First-principles data

magnesium silicon nitride in #166 / r2SCAN meta-GGA / net moment 0.00 μB per atom
C6Te2F12 in #14 / r2SCAN+rVV10 / volume 13.7 Å³ per atom
TiMn2SiC2 in #194 / r2SCAN meta-GGA / largest atomic moment 2.00 μB / magnetisation 0.00 T / size of the spin polarisation at Fermi level 0.00 % / lead of parallel spins over the best other order -24 meV per magnetic atom
Y3WN5 in #62 / r2SCAN meta-GGA / volume 15.4 Å³ per atom